Within PBEsol, Hf4AlN3 [P63/mmc] is found to have an E_form of -1.61 eV/atom. monoclinic tin dioxide (SnO2) [C2] (-2% biaxial strain parallel to (001)) was studied in PBE0@PBE, where its calculated bandgap energy equals 4.74 eV. When unstrained SnO2 (phase not stated) is measured, the band gap is 3.6 eV (macroscopic bulk).